Simulation summary

compound, case, method, remark, result
gas-phase reaction H2O + Si(OCH3)(OSiH3)3 → CH3OH + Si(OH)(OSiH3)3, second reactant: a molecular model of a methoxy group; surface modeled: silica, PBE0-D3(BJ)//ωB97X-D3(BJ), not checked against measurements, enthalpy change of the reaction at 298 K 4.8 kJ mol⁻¹
the gas-phase reaction Si(vinyl)Cl3 → SiHCl3 + C2H2, -, r2SCAN-D4//PBE0-D3(BJ), not checked against measurements, reaction enthalpy ΔHr at T = 298 K 202.7 kJ mol⁻¹